Calculated properties

[PBEsol] Ga [Cmce], Si substituting for Ga, 1 in 32: lattice parameter a = 4.550 angstrom, cell parameter along the b axis = 7.591 angstrom, unit-cell parameter c = 4.479 angstrom, mean dopant–neighbour distance over the 7 closest atoms = 2.653 angstrom, change in average atomic volume = -0.354 %